Simulation summary

When the (11-22) facet of hexagonal Pr3Sm2Ge3 [P63/mcm] is calculated with PBEsol, the γ_surf is 1.05 J/m2.
We ran r²SCAN on the (130) facet of orthorhombic V3GaC [Cmcm] and found that its γ_surf is 2.21 J/m2.
We ran r²SCAN+rVV10 on the (11-20) surface of CdZnTeSe [R3m] and found that its γ_surf is 0.45 J/m2.
We ran r²SCAN on the (100) surface of Ni3GaAlSi4 [Imm2] (no spin) and found that its γ_surf is 1.53 J/m2.
When the (111) facet of tetragonal Pd2AuTl [P4/mmm] is calculated with r²SCAN, the γ_surf is 0.97 J/m2.
We ran r²SCAN on the (110) facet of NbO-type rhenium mononitride and found that its γ_surf is 2.11 J/m2.
We ran r²SCAN on the (10-11) surface of Ni3CoTe8 [R-3m] (no spin) and found that its γ_surf is 0.46 J/m2.
We ran r²SCAN on the (001) facet of orthorhombic Co5Pt4 [Cmcm] and found that its γ_surf is 1.31 J/m2.